| Crystal | Space group | Theory | Formation energy [eV/atom] |
|---|---|---|---|
| CdZn7O8 (cadmium zinc oxide) | P3m1, #156 | MACE-MPA-0 (machine-learned potential) | -1.50 |